Calculated properties

At the r²SCAN level, SrY4Si3O13 [P63] shows a nearest neighbours (Si–O) of 1.61 Å, a nearest neighbours (Y–O) of 2.20 Å and a nearest neighbours (Sr–O) of 2.50 Å.
According to r²SCAN+U, Y2MnGe4O12 [Cmme] has a nearest neighbours (Ge–O) of 1.72 Å, a nearest neighbours (Mn–O) of 2.13 Å and a nearest neighbours (Y–O) of 2.20 Å.